{"compound": "Sr-doped, O-deficient tetragonal HfO2 (P42/nmc) with Sr on 3.12% of cation sites and compensating vacancies on 1.56% of O sites", "system": "epitaxial constraint: polar phase (111), biaxial strain +3%, orientation of lowest energy for this phase, 1 SQS, Hf31SrO63", "method": "LDA", "remark": "not checked against measurements; the tetragonal cell is distorted, and is tetragonal only on average", "shortest axis of the pseudocubic unit cell [Å]": 5.081, "intermediate axis length of the pseudocubic unit cell [Å]": 5.099, "longest pseudocubic lattice constant [Å]": 5.152}